Calculations on triclinic BaAg10Zn2 [P-1] with optB86b-vdW yield a mean density of states in a window of roughly ±0.4 eV centred on EF of 0.333 states/eV per atom.

Calculations on tetragonal BaCaSrFeO6 [I-4] with DFT-PBEsol (remark: doubtful: the reference from which the result counts may be unsound) yield a mixing energy relative to Ba2SrFeO6 and Ca2SrFeO6 in the I4/m structure of 12.27 meV atom⁻¹.

Calculations on the (100) surface of Pu2Ni2In [P4/mbm] (3.5 Å film) with DFT-PBEsol (remark: not the ground state) yield a net magnetization of 2.3 μ_B/atom.

Calculations on a S dopant on a N site (SN) in hexagonal Ba3FeN3 [P63/m] (site fraction 1/12) with SevenNet-l3i5 (machine-learned potential) yield an energy of substitution of -1.5 eV.

Calculations on neutral Hf on the Ta site (HfTa) (site 2 of 5) in monoclinic HfTa7C8 [P2/m] (pure-element reservoirs, 32-atom supercell) with DFT-r2SCAN yield an energy of formation of -1.0 eV.

Calculations on triclinic Cu4Cd2Si2Te7Se [P1] with DFT (LDA) yield a calculated Eg of 0.0 eV.

Calculations on CrIr4 [I4/m] with MACE-MPA-0 (machine-learned potential) yield a frequency of the lowest Γ-point optical mode (negative values denote imaginary frequencies) of 105.2 1/cm.

Calculations on an Al dopant on a Mo site (AlMo) in hexagonal Mo2Ga2C [P63/mmc] (8.33% Al-doped) with DFT-r2SCAN yield a unit-cell edge length a of 3.045 Å, a c of 17.95 Å, a ⟨dNN⟩ (dopant site, 3-fold coordination) of 2.125 Å and a ΔV/V (per-atom volumes) of -0.024 %.

Calculations on tetragonal NiPt5Al2 [I4/mmm] with DFT-PBEsol (remark: doubtful: the cell and its end members may not have kept one structure) yield a mixing energy relative to Ni3Al and Pt3Al in the Pm-3m structure of -12.01 meV atom⁻¹.

Calculations on hexagonal Au3Cu3Ga [P63/m] with SevenNet-0 (machine-learned potential) yield a volume of 15 Å3/atom.

Calculations on a Ti dopant on a Ca site (TiCa) in alpha-calcium difluoride (site fraction 1/16) with DFT-HSE06 yield a unit-cell edge length a of 5.448 Å, a ⟨dNN⟩ (dopant site, 8-fold coordination) of 2.291 Å and a ΔV/V (per-atom volumes) of -1.053 %.

With DFT-r2SCAN, we obtain for the (101) surface of Ir5Rh4Co [P4/mmm] (10.6 Å film) (remark: doubtful) a surface energy σ of 2.7 J/m2.